Simulation summary

crystal; symmetry; case; method; remark; result
gas-phase dissociation Si(nPr)(OMe)2 → Si(nPr)(OMe) + OCH3; -; -; CCSD(T)//ωB97X-D3(BJ); not checked against measurements; bond strength (BDE, 0 K) 3.38 eV
SiO2; #152; α-quartz type, under purely uniaxial tensile stress along [2-1-13]; r2SCAN; the indices depend on the axes' setting, which may be turned 180° about c from the usual one; "true tensile stress at 7.2% strain 6.16 GPa; true tensile stress at 7.5% strain 6.78 GPa; true tensile stress at 8.8% strain 9.21 GPa; true tensile stress at 10% strain 11.7 GPa; true tensile stress at 12.5% strain 16.8 GPa; true tensile stress at 15% strain 21.8 GPa"
the reaction Co(CO)(NO)* → Co(CO)* + NO* on Co/Si-terminated CoSi2(110); -; -; r²SCAN+rVV10//rev-vdW-DF2; the same calculation in rev-vdW-DF2 missed its lab check; transition-state energy relative to the adsorbed reactant 0.18 eV
InGaZnO4; #10; H-Zn pair (H_i–Zn_Ga), Ga and Zn ordered in rows, charge 0, Cs symmetry, local vibrational mode: the highest of 3, mainly a stretch of O-H; r2SCAN; rough, as the stretch pulls hard on its neighbours; "Δω_harm (H→D at the defect) -973.5 1/cm; H/D wavenumber ratio in the harmonic approximation on deuteration of the defect 1.376; ¹⁶O → ¹⁸O isotope shift of the harmonic frequency for an O atom 0.97 Å from the defect H atom -10.9 1/cm"
clean molybdenum (110) surface; -; "MoO2Cl2 adsorbed on a full inhibitor layer of butylphosphonic acid (bound by BuPO3H2 → PC4H10O3* + ½ H2; 5.9 per nm²), less one molecule per cell,, 1.54 nm² surface unit cell"; r²SCAN+rVV10; "the adsorbed precursor has a lower state, perhaps behind a barrier; the adsorbed precursor is ionized, so this holds only at about one per cell; the reference layer relaxed to a lower form"; "minimum interatomic distance between Mo of the adsorbed molecule and H of the inhibitor layer 3.08 Å; precursor Mo height above the top non-hydrogen atom of the undisturbed layer 0.9 Å; q_Bader of the adsorbed molecule -0.60 e"
initially bare amorphous HfO2 surface at an adsorbed HBr coverage of 7.5 nm⁻²; -; reaction HBr(g) → HBr(surface, split or whole), surface unit cell of 1.20 nm²; rev-vdW-DF2//r²SCAN+rVV10; "not checked against measurements; a rebuilt layer, which a real surface needn't reach; one patch of a glass that a learned potential made"; "mean differential reaction energy over the range from zero to this coverage -1.17 eV; ΔEr averaged over the coverage interval starting at 5.0 nm⁻² and ending at this coverage -0.69 eV"
an isolated pair of neutral Br and W atoms; -; lowest electronic state found, classical scattering by the repulsive part of the potential, by centre-of-mass energy; scalar-relativistic r²SCAN; not checked against measurements; "transport cross section at 100 eV 4.91 Å²; transport cross section at 300 eV 3.14 Å²; transport cross section at 1000 eV 1.76 Å²; transport cross section at 3000 eV 0.982 Å²"
ferroelectric orthorhombic ZrO2; -; Si in an interstitial position (Si_i); G0W0 from r²SCAN + r²SCAN relaxation energies; "a lower state may be missing; the host's gap may be too narrow; not converged with the cell's size; not checked against measurements"; transition level ε(0/+2) measured from the VBM 4.33 eV
BBB adsorbed on the Ru (10-15) facet; -; -; r²SCAN+rVV10//rev-vdW-DF2; the same calculation in rev-vdW-DF2 missed its lab check; formation energy relative to BH3(g) and H2(g) -5.17 eV
RuCpEt(CO)2 adsorbed on bare θ-TaN(0001), ending in Ta; -; coverage 1.12 × 10¹⁴ cm⁻², molecular state; r²SCAN+rVV10; "the surface is metastable, as it has a lower form; at best metastable, as a reacted form is lower in r2SCAN+rVV10"; maximum change in C–H bond length upon adsorption 0.098 Å
zinc-blende AlSb; -; B in an interstitial position (B_i); HSE06; -; shortest B–Al bond length, q = -1 2.10 Å
clean InP(110) slab; -; "etch step *PH2 + *PH → *P + PH3(g) (PH3 forming from PH2 and a neighbouring PH; once the site has reacted with 3 HF), surface unit cell of 1.47 nm²"; r²SCAN+rVV10; the saddle covers only a later part of the step; Bader charge on the reacting H atom in the transition state 0.08 e
SiBr2(CH3)2* → SiBr(CH3)2* + Br* on W(110); -; -; RPBE//rev-vdW-DF2; "the barrier may be too low, as DFT didn't follow the whole path; the reactant is unbound in this method, so this means little; the top lies below the separated reactants or products"; transition-state energy relative to the adsorbed reactant 0.44 eV
(Zn, Ti)-codoped w-GaN with Zn on 25% and Ti on 25% of cation sites; -; unstressed single-domain crystal, disorder represented by a single Ga24Zn12Ti12N48 quasirandom cell; HSE06; not checked against measurements; "piezoelectric coefficient e33 0.96 C/m2; piezoelectric coefficient e31 -0.33 C/m2; piezoelectric coefficient e15 -0.17 C/m2; piezoelectric stress constant e31,f of a clamped thin film -0.71 C/m2"